Crystal; Symmetry; Case; Method; Calculated minimum vertical band gap [eV]
orthorhombic ordered Sc0.5Al0.5N; Pmmn, No. 59; (010) surface, 4.4 Å thick film; DFT (PBEsol); 1.439